SiO₂ (amorphous, surface OSiMe3: 2.1 nm⁻², surface OH: 2.1 nm⁻²), band of the rock of CH3 bonded to Si (the 3rd highest in wavenumber of 3 such; 4 modes per cell), 1.5 nm² per periodic cell by DFT (PBEsol) (remark: not checked against measurements; one small patch, and a learned potential made the glass) -> per-cell infrared absorption intensity for light polarized normal to the surface 1.6 km/mol
hydroxyl-covered (0001) face of alpha-Al₂O₃ with 15.3 bridged OH groups/nm², band of the O-H stretch of weakly hydrogen-bonded OH bonded to two Al (the highest in wavenumber of 3 such; 2 modes per cell) at the reacting site after the step Ru(dmbd)(CO)3 → Ru(dmbd)(CO)2* + CO (dmbd = 2,3-dimethylbutadiene), 1.4 nm² per periodic cell by rev-vdW-DF2 (remark: not checked against measurements; the product may have lower forms) -> per-cell infrared absorption intensity for light polarized normal to the surface 55 km/mol
bare Mo(110), band of the umbrella of CH3 bonded to In and Mo (one mode per cell) at the reacting site after the step InMe3 → InMe2* + Me*, 1.1 nm² cell by DFT (PBEsol) (remark: not checked against measurements; the product may have lower forms) -> per-cell infrared absorption intensity for light polarized normal to the surface 0.2 km/mol
Si(110) covered with hydrogen except at the reacting site, band of the Si-H stretch of SiH bonded to three Si (2 modes per cell) beside the reacting site before the step Ge2H6(g) → GeH3* + GeH3* (at two bonded surface atoms (bare Si and bare Ge)), 1.3 nm² per periodic cell by rev-vdW-DF2 (remark: not checked against measurements) -> per-cell infrared absorption intensity for light polarized normal to the surface 20 km/mol
amorphous InGaZnO₄ with 6.9 OH/nm², band of the umbrella of CH3 bonded to Sn (3 modes per cell) at the reacting site before the step O-SnMe3* + H2O → O-SnMe2(OH)* + CH4 (earlier: SnMe4 binds at O-H and loses Me as CH4), 1.2 nm² per periodic cell by DFT (PBEsol) (remark: not checked against measurements; one small patch, and a learned potential made the glass; rough, from few k-points) -> integrated IR absorption intensity per cell, summed over both in-plane polarisations 14 km/mol
β-phase Si₃N₄ (0001) surface with areal densities of 6.0 NH₂/nm² and 6.0 NH/nm², band of the symmetric Mo-Cl stretch of Cl bonded to Mo (one mode per cell) at the reacting site before the step N-MoCl4* + NH3 → N-MoCl3(NH2)* + HCl (earlier: MoCl5 binds at N-H and loses Cl as HCl; one surface proton had also moved), 1.5 nm² per periodic cell by rev-vdW-DF2 (remark: not checked against measurements; less sure, as it couples to atoms that were held) -> per-cell infrared absorption intensity for light polarized normal to the surface 12 km/mol